{"formula": "the gas-phase dissociation Ge(OH)(dmap) → Ge(dmap) + OH", "case": "dmap: 1-dimethylamino-2-propoxo", "xc": "B2GP-PLYP-D3(BJ)//ωB97X-D3(BJ)", "remark": "not checked against measurements", "bond dissociation energy at 0 K [eV]": 4.40}
{"formula": "TaC", "sg": "Fm3̄m, No. 225", "case": "randomly distributed substitutional Ru on Ta sites, 2.9 per 100 lattice sites, or 6% of the Ta sites", "xc": "r²SCAN on PBEsol geometries", "density of states at the Fermi level [states/(eV atom)]": 0.28}
{"formula": "bare Cu(111) vs. methylated amorphous SiO₂ standing in for SiOCH, σ(Si-CH₃) = 2.8 nm⁻², σ(OH) = 1.4 nm⁻²", "case": "initial uptake of RuO4 after the inhibitor benzotriazole (100 Pa; a layer with a one-molecule gap in each cell wherever it stays), precursor at 10 Pa", "xc": "transition-state theory on optB88-vdW//r²SCAN+rVV10 (no better than guessing on published processes)", "remark": "r2SCAN+rVV10 missed its lab check on sticking probabilities; first steps on ideal surfaces, not a film's selectivity; one patch of a glass that a learned potential made; the slab may have a lower form; this approach missed its lab check on selectivity; uptake on Cu(111) is rough; uptake on SiOCH may be too low", "log10 of the uptake rate on Cu(111) over that on SiOCH (150 °C)": 11.8, "log10 of the uptake rate on Cu(111) over that on SiOCH (250 °C)": 9.9, "log10 of the uptake rate on Cu(111) over that on SiOCH (350 °C)": 8.5}
{"formula": "am-HfO₂ with 6.7 F per nm² of surface", "case": "ligand transfer F* + Al(C2H5)3 → C2H5* + AlF(C2H5)2, which hands C2H5 to a top Hf atom (originally bonded to 5 F and 1 O), 1.19 nm² cell", "xc": "r²SCAN+rVV10", "remark": "one patch of a glass that a learned potential made; the surface is metastable, as it has a lower form", "zero-point correction to the activation barrier (from the adsorbed state) [eV]": -0.02, "zero-point correction to the transition-state energy (relative to the separated reactants) [eV]": -0.01, "zero-point correction to the adsorption energy before reaction [eV]": 0.02, "zero-point correction to the reaction energy (from the separated reactants to the separated products) [eV]": 0.00}